First-principles data

We ran DFT (PBEsol) on rhombohedral GaAl3P3Bi (R3m, rhombohedral) and found that its calculated bandgap is 0.15 eV.

When the (100) surface of MgInAl (P4/nmm) (10.8 Å film) is calculated with r²SCAN+rVV10, the calculated bandgap is 0.00 eV.

We ran DFT (PBEsol) on a thin film exposing the (010) face of ScAu5 (~8 Å thick, outermost Au replaced by Cu) and found that its calculated bandgap is 0.00 eV.

When the (11-20) surface of trigonal Ti3VC2Sb2 (P3m1, trigonal) (6.4 Å thick) is calculated with HSE06 hybrid DFT, the calculated bandgap is 0.00 eV.